With PW91, we obtain for Ruddlesden-Popper distrontium titanate (I4/mmm) a hole eff. mass (directional harmonic avg.) of 1.508 m_0.
Calculations on Ba3Ti2ZrO9 (Cmmm) with revTPSS (remark: doubtful) yield a hole eff. mass (directional harmonic avg.) of 1.305 m_0.
Calculations on B-niobia (-1.5% strain along the [100] axis, no transverse cell relaxation) with DFT (PBEsol) (remark: doubtful) yield a hole eff. mass (directional harmonic avg.) of 3.233 m_0.
With LDA+U, we obtain for SnMgO2 (P4mm) (remark: doubtful) a hole eff. mass (directional harmonic avg.) of 1.677 m_0.
Calculations on HfSn3O8 (C222) (-1.5% biaxial strain in the (001) plane) with r2SCAN meta-GGA (remark: doubtful) yield a hole eff. mass (directional harmonic avg.) of 2.453 m_0.
With DFT (PBE), we obtain for Na2KS3 (Amm2) (uniaxial strain ε = +2.25% along [100]) a hole eff. mass (directional harmonic avg.) of 1.441 m_0, an E_strain of 1.123 meV/atom and a longitudinal stress in uniaxial tension (+) or compression (−) of 0.723 GPa.
Calculations on ordered In0.5Ga0.5S (I222) with DFT (PBE) (remark: doubtful: the gap is so narrow that the bands may be inverted) yield a hole eff. mass (directional harmonic avg.) of 0.522 m_0.
With TPSS, we obtain for ordered In0.5Al1.5O3 (R3) a hole eff. mass (directional harmonic avg.) of 2.132 m_0.
With r2SCAN meta-GGA, we obtain for NaLuTi2O6 (Amm2) a hole eff. mass (directional harmonic avg.) of 1.491 m_0.
With DFT (PBEsol), we obtain for ordered In1.5Al0.5O3 (R3) (uniaxial strain ε = -0.75% along [1-100]) (remark: doubtful) a hole eff. mass (directional harmonic avg.) of 2.781 m_0.
With DFT (PBEsol), we obtain for B2S2Te (I4_1md) (under 3 GPa pressure) a hole eff. mass (directional harmonic avg.) of 0.415 m_0.
Calculations on CdZnGe2O6 (R3) with r2SCAN meta-GGA (remark: doubtful) yield a hole eff. mass (directional harmonic avg.) of 2.563 m_0.
Calculations on MnCoF4 (Cmm2) with DFT (PBE) (remark: doubtful) yield a hole eff. mass (directional harmonic avg.) of 6.269 m_0.
With WC, we obtain for NaCuNb2O6 (R3) (remark: doubtful) a hole eff. mass (directional harmonic avg.) of 3.836 m_0.
Calculations on magnesium orthogermanate (Mg2GeO4) (P-3m1) (uniaxial strain ε = +0.8% along [11-20]) with r2SCAN+D3(BJ) yield a hole eff. mass (directional harmonic avg.) of 7.638 m_0.
With GLLB-SC, we obtain for cadmium difluoride (CdF2) (P3_121) (remark: doubtful) a hole eff. mass (directional harmonic avg.) of 3.765 m_0.
Calculations on CdHgZn2Te4 (Cm) with PBE+D3(BJ) yield a hole eff. mass (directional harmonic avg.) of 0.117 m_0.
With r2SCAN+rVV10, we obtain for lead(II) tellurite (PbTeO3) (P2_1/m) (uniaxial strain ε = -2% along [010]) a hole eff. mass (directional harmonic avg.) of 1.597 m_0, an E_strain of 1.626 meV/atom and a longitudinal stress in uniaxial tension (+) or compression (−) of -1.479 GPa.
Calculations on an atomically thin sheet of GeSn2S3Se3 with MS2 yield a hole eff. mass (directional harmonic avg.) of 0.543 m_0.
Calculations on Mg3Cd2Zn3Se8 (Cmm2) with GLLB-SC yield a hole eff. mass (directional harmonic avg.) of 0.424 m_0.
Calculations on Cd3MgS2Se2 (Cmm2) with DFT (PBE) yield a hole eff. mass (directional harmonic avg.) of 0.325 m_0.
Calculations on SI (Aea2) (at the lattice parameters of SBr) with r2SCAN+rVV10 yield a hole eff. mass (directional harmonic avg.) of 0.553 m_0.
Calculations on ordered WSe1.75Te0.25 (Cm) with TASK yield a hole eff. mass (directional harmonic avg.) of 0.786 m_0.
With DFT (PBE), we obtain for ordered Mg0.125Zn0.875O (Pm) a hole eff. mass (directional harmonic avg.) of 0.552 m_0.